BaRhIrSn$_{2}$ (No. 119) / PBEsol / K$_{0}$ 78 GPa
ScIn$_{6}$GaN$_{8}$ (No. 6), neutral Ga on the In site (site 5 of 6), 32 atoms per supercell / HSE12s / calculated largest E$_{g}$ near the Fermi energy 1.437 eV / calculated energy separation between the highest filled and lowest empty states 1.437 eV
YPtAuIn (No. 216), neutral Pt on the Y site, 32 atoms per supercell / r²SCAN / mean outward NN displacement Δr around the defect -0.199 angstrom / maximum change in position of a host atom 0.217 angstrom
YBiO$_{2}$I$_{2}$, Te replacing I (next to 1 Bi, 4 I, 4 O and 4 Y) in a sheet, 1 out of 8 / r²SCAN / a-axis lattice constant 3.950 angstrom / geometric thickness (center to center of the outermost atoms) 6.232 angstrom / mean distance between the dopant and its 13 nearest neighbours 3.739 angstrom / relative variation of the area per atom -1.023 %
RhSn2 (Fm-3m), Sb substituting for Sn, 1 in 16 / r²SCAN / substitution energy E$_{sub}$ 0.01 eV
Ta$_{2}$Nb$_{2}$Se$_{3}$S$_{3}$ (No. 6) / LAK (remark: doubtful: it includes the strain energy of another functional's geometry) / E$_{form}$ -1.00 eV/atom
ZrCuAl(11-20) slab (No. 187), thickness t = 8.4 Å / r²SCAN / E$_{vac}$ − E$_{F}$ 4.27 eV
LaBiRu$_{2}$O$_{6}$ (No. 44), neutral O vacancy (site 3 of 3), 30 atoms per supercell / PBEsol / electronic density of states near the Fermi level (within about 0.4 eV) 0.567 states/eV per atom / spin polarization near E$_{F}$ -12.77 % / cell spin magnetic moment 3.16 μB / maximum site-projected spin moment 0.463 μB
Sc5Bi4Se, (001) film, about 15 Å thick (on the ordered crystal's own axes), with As for the outermost Bi / r²SCAN / calculated electronic band gap 0.00 eV
La$_{6}$C$_{2}$N(010) slab (No. 12), thickness t = 3.6 Å / HSE06 (remark: doubtful: it includes the strain energy of another functional's geometry) / surface formation energy 0.59 J/m2
Ba$_{5}$Sr$_{4}$Mg(110) slab (No. 123), thickness t = 9.2 Å / LDA (remark: doubtful: it includes the strain energy of another functional's geometry) / surface formation energy 0.55 J/m2
CsLiCdO$_{2}$(010) slab (No. 2), thickness t = 22.5 Å / PBEsol / calculated electronic band gap 1.43 eV
m-LaVO$_{4}$, P replacing O (site 2 of 4), 1 out of 16 / OFR2 / cell spin magnetic moment 1 μB / maximum site-projected spin moment 0.596 μB
W2CoPt (I4/mmm), (100) surface, 7.5 Å film / HSE06 / calculated electronic band gap 0.00 eV
BaSrSi (F-43m), neutral Si vacancy, 24-atom cell, from the pure elements / r²SCAN+D4 / formation enthalpy 1.62 eV
Cu$_{4}$AlGa$_{3}$Se$_{2}$Te$_{6}$ (No. 1) / MACE-MPA-0 (machine-learned potential) / modulus of rigidity (Hill average) 21.49 GPa / Hill-averaged Young's modulus 56.03 GPa / maximum zone-centre phonon frequency ω$_{max}$ of the modelled cell 306.1 cm-1 / Cu$_{2}$Ga$_{2}$SeTe$_{3}$–Cu$_{2}$Al$_{2}$SeTe$_{3}$ mixing energy (Cm endmembers as reference) -0.923 meV/atom / Voigt-Reuss-Hill Poisson ratio ν$_{VRH}$ 0.303 / isotropic aggregate V$_{P}$ 3.737 km s⁻¹